Computed values

| Compound | Space group | System | Method | Remark | Result | measured |
|---|---|---|---|---|---|---|
| Se4SnSrZn | Ama2 | - | the Wannier-Mott model (on r2SCAN's masses and permittivity) | by the Wannier-Mott model | computed exciton binding energy included in the optical gap 0.07 eV | - |
| Cl6NbV | P2/m | - | r2SCAN+U+rVV10 | - | B_0 21 GPa | - |
| Bi3Ir3O11 | Pn-3 | - | r²SCAN | the magnetic order is undecided | largest atomic magnetic moment 0.28 μ_B; saturation magnetization 0.00 T; Fermi-level spin polarization magnitude 0.00 %; energetic preference for ferromagnetism over the lowest-lying alternative ordering -10 meV per magnetic atom | - |
| beta-lithium gallium oxide | - | - | GW (G₀W₀@r2SCAN) | - | computed band-gap energy 6.20 eV | band gap = 5.6 eV (orthorhombic) |
| La2RhSi3 | P6/mmm | - | r²SCAN | - | net magnetic moment μ 0.00 μB per atom | - |
| PdSc2 | Fd-3m | - | r²SCAN | - | D_calc 5.41 g/cm3; energy relative to competing phases -50 meV/atom; cohesive energy of the solid 4.71 eV/atom; DOS(E_F) 0.73 per eV per atom | - |
| AlGeTe | R-3m | - | r²SCAN | - | net magnetic moment μ 0.00 μB per atom | - |
| Al2Ba3N4 | Pnna | - | G₀W₀@r2SCAN | - | computed E_g,dir − E_g (G0W0, no excitonic effects) 0.09 eV | - |
| Ir3Zr5(10-10) | P6_3/mcm | - | r²SCAN | - | specific surface energy 1.92 J m⁻² | - |
| Ba6O8Zr | Fm-3m | - | QSGW | - | minimum vertical gap E_g,dir in qsGW 5.85 eV | - |
| Co6GeMn5 | P-3m1 | - | r²SCAN | - | B_0 208 GPa | - |
| Ba3HfTa4O15 | Pc | (100) surface | r²SCAN | - | specific surface energy 1.10 J m⁻² | - |
| Ca2CoRu3B4 | C2 | - | r²SCAN | not an altermagnet | current spin polarization along the optimal direction 0.00 %; largest altermagnetic splitting between spin-up and spin-down bands 0.00 eV; mean altermagnetic spin-splitting energy ⟨ΔE⟩ 0.000 eV | - |
| K3FeAs2O6 | P-3m1 | - | HSE06 | - | computed smallest direct gap 2.56 eV; D_calc 3.69 g/cm3; energy relative to competing phases 52 meV/atom | - |
| ClHoO3Te(100) | Pnma | - | r2SCAN+rVV10 | - | specific surface energy 0.82 J m⁻² | - |
| Lu2MnSn2 | C2/m | - | r²SCAN | - | net magnetic moment μ 0.00 μB per atom | - |
| L21 AlFe2Ti | - | - | r2SCAN+DMFT at 600 K with a fixed double counting | - | percentage of magnetic-ion-derived states at the poorer edge of the DMFT gap E_g, reported as 0 if E_g is zero or set by a wide band 0.00 % | - |
| Fe3Mn5 | Cmmm | - | r²SCAN | - | net magnetic moment μ 1.10 μB per atom | - |
| As2STe2 | R-3m | - | r2SCAN+rVV10 | - | E_form -0.04 eV/atom | - |
| Mn5Co6Ga | Cmmm | - | PBEsol+DMFT at 600 K with a fixed double counting, paramagnetic | - | paramagnetic DMFT band gap 0.0 eV; highest DMFT-calculated instantaneous local moment along the quantization axis 3.50 μ_B; DMFT long-time local moment along one axis in the paramagnetic state, maximum over sites 3.30 μ_B | - |
| SrCa3O4 | Pm-3m | - | r2SCANh | - | computed smallest direct gap 4.78 eV; D_calc 3.85 g/cm3; energy relative to competing phases 45 meV/atom | - |
| Co2Fe13(11-2) | C2/m | - | r²SCAN | - | work function Φ 4.18 eV | - |
| CaBe2P2 | P-3m1 | - | r²SCAN | - | cell volume per atom 16.0 Å³/atom | - |
| SnGeTe2 | R-3m | - | r2SCAN+rVV10 | - | computed band-gap energy 0.18 eV | - |
| Al4B6O15 | R3 | - | G₀W₀@r2SCAN, before the exciton | - | computed QP gap E_g (G₀W₀, no e–h interaction) 9.35 eV | - |
| Bi2MnY6 | P-62m | - | r²SCAN | - | largest atomic magnetic moment 3.93 μ_B; saturation magnetization 0.06 T; Fermi-level spin polarization magnitude 28 %; energetic preference for ferromagnetism over the lowest-lying alternative ordering 122 meV per magnetic atom | - |
| Hg2SnTh(110) | Fm-3m | - | r²SCAN | - | specific surface energy 0.54 J m⁻² | - |
| T-phase BFO | - | - | PBEsol+DMFT at 600 K | - | proportion of the DMFT states at the poorer bandgap edge belonging to one kind of magnetic ion 0.00 % | - |
| Pt3Si5Sr2 | Ibam | - | r²SCAN | - | D_calc 8.26 g/cm3; energy relative to competing phases -2 meV/atom; cohesive energy of the solid 5.24 eV/atom; DOS(E_F) 0.28 per eV per atom | - |
| AgAl2CuSe4 | I-42m | - | HSE06 | - | E_form -0.76 eV/atom | - |
| Cu3GdO7Sr2 | Pmmm | - | r²SCAN | - | E_form -2.05 eV/atom | - |
| H4HfV | P4/mmm | - | r²SCAN | - | largest atomic magnetic moment 1.39 μ_B; saturation magnetization 0.47 T; Fermi-level spin polarization magnitude 5 %; energetic preference for ferromagnetism over the lowest-lying alternative ordering 93 meV per magnetic atom | - |